compound, system, method, remark, result
4H-SiC, "Ti dopant on a Si site neighboring a P dopant on a C site (Ti_Si–P_C), 4H polytype, charge 0, spin 1/2, on the quasi-cubic site of C and the quasi-cubic site of Si, about Cs symmetry, nucleus: C with 4 Si at 1.87 to 1.89 Å, 4.04 Å from the atom with the most spin, mean of 2 alike", DD-PBE0 on HSE06 geometries, not fully relaxed, isotropic ¹³C hyperfine coupling a 17.8 MHz; axial ¹³C hyperfine coupling b (A∥ = a + 2b) 1.01 MHz; net spin on the atom (in its Voronoi cell) 0.011 electrons
diamond (C), "H at an interstitial site neighboring a substitutional Mg impurity (Hᵢ–Mg_C), charge +1, spin 1, about C3v symmetry, nucleus: C with 3 C at 1.47 to 1.53 Å and 1 Mg at 1.83 Å, with the most spin, mean of 3 alike", r²SCAN on HSE06 geometries, in a test radical the isotropic part was over 25% off the all-electron value, isotropic ¹³C hyperfine coupling a 34.4 MHz; axial ¹³C hyperfine coupling b (A∥ = a + 2b) 24.3 MHz